DFT results

Formula  Space group  Method  Remark  Energy of formation [eV per atom]
ScFeRuCP  No. 36  PET-OMat-S (machine-learned potential)  -  -0.65
ordered In0.8Al0.2P0.4Sb0.6  No. 5  r²SCAN  -  -0.30
In3Te  No. 123  r²SCAN+SOC  -  -0.09
Mg5Ni  No. 123  r²SCAN  -  -0.02
LaCuS2  P3m1  HSE  -  -1.58
Hf4GaSnN2  No. 187  WC  doubtful: it includes the strain energy of another functional's geometry  -1.30
W4PtCuAl10  No. 139  GGA-PBEsol  -  -0.13
Ti2Ru3Ga  P-3m1  r²SCAN+SOC  doubtful: it includes the strain energy of another functional's geometry  -0.76